At the DFT (r2SCAN) level, a pair made of a magnesium-for-zirconium substitution and a silicon-for-zirconium substitution in monoclinic ZrO2 [P21/c] (charge -2) shows a Bader charge of Zr (one atom 4.3 Å from the defect's centre) of 2.64 e and a Bader charge of O (one atom 4.5 Å from the defect's centre) of -1.30 e.